Calculated properties

Task: estimate the r²SCAN+rVV10 result for atomic S on Ru(0001)-(1×1)-H (H in fcc hollows) (adsorbate density 0.99 nm^-2).
Answer: shortest bond from adsorbate S to surface Ru 2.30 Å